DFT results

r2SCAN meta-GGA gives a neutral vacant Ga site (Va_{Ga}) (site 4 of 4) in ordered In₀.₃₇₅Ga₀.₅Al₀.₁₂₅N (P3m1) (cell size N_atoms = 48) an average outward relaxation of the first-neighbor shell around the defect of 0.297 Å and a maximum displacement of a host atom from its unrelaxed position of 0.333 Å.

r2SCAN meta-GGA gives a neutral Pt-on-S antisite (Pt_{S}) (next to 1 Pt and 1 S) in BaPtS₆ (P1̄) (cell size N_atoms = 24) an average outward relaxation of the first-neighbor shell around the defect of -0.423 Å and a maximum displacement of a host atom from its unrelaxed position of 0.831 Å.

r2SCAN+D3(BJ) predicts that a neutral vacant Ga site (Va_{Ga}) (site 2 of 7) in ordered Ga₀.₈₇₅Al₀.₁₂₅Se (P3m1) (cell size N_atoms = 48) has an average outward relaxation of the first-neighbor shell around the defect of -0.592 Å and a maximum displacement of a host atom from its unrelaxed position of 1.210 Å.

r2SCAN meta-GGA predicts that a neutral vacant Y site (Va_{Y}) in Mg₃Y₂Co₂ (Cmmm) (cell size N_atoms = 35) has an average outward relaxation of the first-neighbor shell around the defect of -0.093 Å and a maximum displacement of a host atom from its unrelaxed position of 0.487 Å.